Simulation summary

According to ωB97X-D3(BJ), the gas-phase ligand exchange PtH2(CH3)Cp + BH3 → PtH3Cp + BH2CH3 has a Pt–C bond distance (reacting bond, first reactant) of 2.06 Å, a MBO(Pt–C) for the reacting bond in the first reactant of 0.91, a net charge on the Pt atom in reactant 1 by Hirshfeld partitioning of 0.34 e, a length of the reacting B–H bond in the second reactant of 1.20 Å, a Mayer's bond order for the reacting boron-hydrogen bond in the second-listed reactant of 0.98 and a net atomic charge of B in the second reactant from Hirshfeld analysis of 0.18 e.

At the ωB97X-D3(BJ) level, the transition state of the gas-phase ligand exchange Pt(CH3)2(cod) + SiH(CH3)3 → PtH(CH3)(cod) + Si(CH3)4 (singlet path, step 2 of 2; cod: 1,5-cyclooctadiene) shows a r_Pt–C (bond cleaved in the reaction) of 2.29 Å, a bond order (Mayer) of the Pt–C bond broken on going from reactants to products of 0.30, a r_Si–H (bond cleaved in the reaction) of 3.63 Å, a bond order (Mayer) of the Si–H bond broken on going from reactants to products of 0.00, a d(Pt–H) for the bond formed by the reaction of 1.57 Å and a Pt-H MBO (bond formed on reaction) of 0.87.